First-principles data

* tetragonal Ba15 N32 Ti16 (space group #99): r2SCAN calculated band gap 0.00 eV
* hexagonal Al1 La3 S7 Ti1 (space group #173): r2SCAN shear modulus 30 GPa, Young's modulus 77 GPa